Calculated properties

## BaSn2F11 (Cmmm)
r2SCAN results
average atomic basin volume of barium from Bader analysis: 24.8 Å³
average atomic basin volume of tin from Bader analysis: 9.4 Å³
average atomic basin volume of fluorine from Bader analysis: 16.5 Å³

## sinoite (Si2ON2)
r2SCAN results
electron effective mass for density of states calculations: 0.46 m₀
effective density of states in the conduction band at 300 K: 7.9e+18 cm⁻³
gap to the next-higher conduction band: 1.33 eV
hole effective mass m_h*: 2.9 m₀
m_dh*: 2.9 m₀
N_V (300 K): 1.3e+20 cm⁻³